Calculated properties

compound; space group; method; result
AuCuSnBi; P3m1; PET-OMAD-S (machine-learned potential); "Voigt–Reuss–Hill shear modulus 23.88 GPa; Young's modulus E in the Hill approximation 65.14 GPa; second-order elastic constant C11 103.8 GPa; second-order elastic constant C12 66.81 GPa; second-order elastic constant C13 61.41 GPa; second-order elastic constant C33 132.5 GPa"
ScAl3O6; R3; rigid-ion Morse (force field); "Voigt–Reuss–Hill shear modulus 111.8 GPa; Young's modulus E in the Hill approximation 291.8 GPa; frequency of the highest optical mode at Γ in the computed cell 877.8 cm-1; formation energy referenced to the R3̄c phases of Sc₂O₃ and Al₂O₃ 87.48 meV/atom; Poisson's ratio (Voigt–Reuss–Hill average) 0.305; longitudinal sound velocity vl (polycrystalline) 9.976 km s⁻¹"